Computed values

| formula | symmetry | functional | result |
|---|---|---|---|
| Ba$_{2}$Cu(AsO$_{4}$)$_{2}$ | C2/m | r2SCAN+U | mean Ba Bader volume 25.1 Å^3; mean Cu Bader volume 13.7 Å^3; mean As Bader volume 7.9 Å^3; mean O Bader volume 16.7 Å^3 |
| Na$_{2}$PtH$_{2}$F$_{8}$ | C2/m | r²SCAN | average volume per atom 11 Å³ per atom |
| Eu$_{2}$NiMnO$_{6}$ double perovskite | - | r2SCAN+U | valence-band effective DOS at 300 K 3.1e+19 per cm³; ΔE to next VB (same spin) 0.00 eV; absolute energy difference between the majority- and minority-spin VBMs 0.62 eV |
| Au$_{3}$Al intermetallic | Pmmn | r²SCAN | wavelength at the reflectance minimum 540 nm; reflectivity at the dip 50 % |